| formula | symmetry | system | method | remark | result |
|---|---|---|---|---|---|
| AlInSe2 | Cm | - | r²SCAN+D3(BJ) | - | polycrystalline shear modulus in the Voigt-Reuss-Hill approximation 16.64 GPa; isotropic Young's modulus in the Voigt–Reuss–Hill (VRH) scheme 41.67 GPa; ΔH_mix relative to InSe (R3m) and AlSe (R3m) -21.87 meV atom⁻¹; ν_VRH 0.252 |
| Mg3HfNi8 | Cm, #8 | neutral Ni vacancy (site 2 of 4), periodic cell with 36 atoms | PBEsol | - | average DOS within approximately ±0.4 eV of the Fermi level 0.894 states/eV per atom |
| SrInGeH | P3m1, #156 | neutral In vacancy, 36-atom simulation cell, with respect to the elemental phases | r²SCAN+D3(BJ)-ATM | doubtful: it includes the strain energy of another functional's geometry | ΔE_f 2.62 eV |
| Sc3MnAl3Si2 | P-62m | - | PBEsol | not the ground state | average DOS within approximately ±0.2 eV of the Fermi level 0.618 states/eV per atom; spin polarization around the Fermi energy -60.26 %; polycrystalline shear modulus in the Voigt-Reuss-Hill approximation 76.23 GPa; isotropic Young's modulus in the Voigt–Reuss–Hill (VRH) scheme 185.6 GPa; elastic stiffness coefficient c11 194.2 GPa; elastic stiffness coefficient c12 53.09 GPa |